DFT results

Ga3 In4 P3 Se6 (111) (F222, No. 22) by r2SCAN+rVV10 → surface energy 0.67 J/m2
CrIrSi2 (P21) by r2SCAN → volume 12.8 Å³/atom